First-principles data

* Sb2Se3 [Pnma]: PBE+D3 (remark: doubtful: the k-points may have missed a band edge, or a crossing of bands) computed band gap 0.7 eV [experiment: band gap 1.2 eV (orthorhombic)]
* Co3RuGe2Si2 [Cm], biaxially strained by -1% in the (001) plane: DFT (PBEsol) longest Ge–neighbour distance in the first coordination sphere 2.907 Å, (001) out-of-plane strain 0.755 %
* Li3Fe3PdO8 [R-3m]: PET-OMat-S (machine-learned potential) softest optical mode frequency at q = 0 (negative if unstable) 111.2 cm⁻¹
* MoNiPb2O6 [Fm-3m]: DFT (PBE) (remark: doubtful: it includes the strain energy of another functional's geometry) enthalpy of formation -1.3 eV per atom
* HgSn2SeTe2 [P-3m1], biaxially strained by -0.5% in the (0001) plane: PET-MAD-S 1.6 (machine-learned potential) atomic volume 29 A^3/atom
* CuAu-type In0.5Ga0.5P, biaxially strained by -1% in the (001) plane: DFT (PBE) (remark: doubtful) relative permittivity εr (electronic contribution, averaged over directions) 11.46
* CuGa5Se8 [F-43m]: optB88-vdW DOS near EF (about ±0.4 eV) 0.273 states/eV per atom
* NbW2S5Se, sheet: rev-vdW-DF2 (remark: doubtful) electron work function 5.8 eV
* ZrCdO2Br2 [P4mm]: PBE+D3(BJ) density ρ 5.754 g/cc, average nearest-neighbour interatomic distance 2.436 Å, cell parameter a 3.682 Å, lattice constant c 8.419 Å, average of the 4 shortest interatomic distances from the Cd site 2.384 Å
* ordered Ta0.75Nb0.25C [I4/mmm], under uniaxial strain of -1.5% in the [100] direction: DFT (PBEsol) lattice constant c 8.914 Å, density ρ 13.10 g/cc, average nearest-neighbour interatomic distance 2.187 Å, minimum first-shell distance around Nb 2.187 Å, longest Nb–neighbour distance in the first coordination sphere 2.240 Å, mean ε_trans 0.186 %
* CoScBaF7 [C2/c]: PBE+U highest spin magnetic moment among all atomic sites 2.780 Bohr magnetons
* Mo2VSc [P2/m], biaxially strained by +3% in the (010) plane, cell otherwise fixed: optB88-vdW DOS near EF (about ±0.2 eV) 1.069 states/eV per atom, mean carrier speed at the Fermi energy 3.518 10⁵ m/s
* LiInAuSn [F-43m]: DFT-LDA (remark: doubtful) mean carrier speed at the Fermi energy 8.776 10⁵ m/s
* FePdNi [Imm2]: DFT (PBEsol) DOS near EF (about ±0.2 eV) 0.727 states/eV per atom, mean carrier speed at the Fermi energy 3.722 10⁵ m/s, spin polarisation near the Fermi level -57.65 %, highest spin magnetic moment among all atomic sites 2.865 Bohr magnetons
* cubic HfO2 [Fm-3m]: GW (G0W0 from PBE) computed band gap 5.4 eV [experiment: HfO2 (phase not stated): band gap 5.8 eV (approximate value)]
* ordered Na0.5Li0.5TaO3 [R3]: DFT (PBE) softest optical mode frequency at q = 0 (negative if unstable) 121.1 cm⁻¹, relative permittivity εr (electronic contribution, averaged over directions) 4.976, zero-frequency electronic refractive index (directional average) 2.231, refractive index difference ne − no -0.005